isolated slab with 7 metal-atom layers built from bulk P21/c Hf0.5Zr0.5O2 in the (100) orientation, bare, with alternating planes of hafnium and zirconium by r2SCAN+rVV10 (remark: not checked against measurements) → mean metal–ligand bond distance ⟨d⟩ in metal layer 7 numbered from the termination with the higher vacuum level 2.050 Å
isolated slab with 16 metal-atom layers built from bulk P21/c HfO2 in the (110) orientation, pristine surface by r2SCAN+rVV10 (remark: not checked against measurements) → mean cation–anion bond length in cation layer 7 (numbered from the surface, average of the two faces) 2.125 Å, mean cation–anion bond length in cation layer 8 (numbered from the surface, average of the two faces) 2.125 Å